First-principles data

We ran PBEsol, from the optical spectrum on the Li-Ga-Al compound LiGaAl (Cmmm) (wavelength: 250, thickness: 10) and found that its Drude plasma frequency is 7.68 eV.
When the Mg-Pt-Zn compound Mg$_{2}$PtZn (Fm$\bar{3}$m) is calculated with r2SCAN+rVV10, from the optical spectrum, the Drude plasma frequency is 7.95 eV.
When MgAuAl (Pnma) is calculated with r2SCAN, from the optical spectrum, the Drude plasma frequency is 5.81 eV.
When Tl$_{2}$Te$_{2}$Br (Amm2) is calculated with r2SCAN+rVV10, from the optical spectrum, the Drude plasma frequency is 5.27 eV.
When the Pt-Au-Al compound PtAu$_{2}$Al$_{6}$ (Immm) is calculated with r2SCAN, from the optical spectrum, the Drude plasma frequency is 7.60 eV.
When the Rh-Cd-Zn-In compound Rh$_{5}$CdZnIn$_{37}$ (P4) (wavelength: 633, thickness: 10) is calculated with r2SCAN, from the optical spectrum, the Drude plasma frequency is 2.92 eV.
When the Ba-Pb-Sn compound BaPbSn$_{2}$ (P4/mmm) is calculated with r2SCAN, from the optical spectrum, the Drude plasma frequency is 4.16 eV.
When the zirconium zinc carbide Zr$_{3}$ZnC (Pm$\bar{3}$m) (wavelength: 633, thickness: 10) is calculated with PBEsol, from the optical spectrum, the Drude plasma frequency is 3.83 eV.